Task: estimate the LDA result for TaNbTiVO8 in #8.
Answer: lattice parameter a 12.28 Å, b-axis lattice constant 3.856 Å, cell parameter along the c axis 6.544 Å, ρ_calc 5.621 g cm⁻³, mean nearest-neighbour (NN) spacing 1.878 Å and ∠(a, c) of the conventional cell 107.3 deg

Task: estimate the PBEsol result for In2BN3 in #36.
Answer: ρ_calc 6.898 g cm⁻³, mean nearest-neighbour (NN) spacing 1.779 Å, lattice parameter a 9.727 Å, b-axis lattice constant 5.587 Å, cell parameter along the c axis 5.005 Å and avg. NN distance at the B site (4 neighbors) 1.611 Å